According to r2SCAN+D3(BJ)-ATM, O-site Si in delafossite copper indium oxide (R-3m) (1-in-26 replacement) has a net spin moment of the cell of 2 μB and a largest spin moment on one atom of 0.293 μB.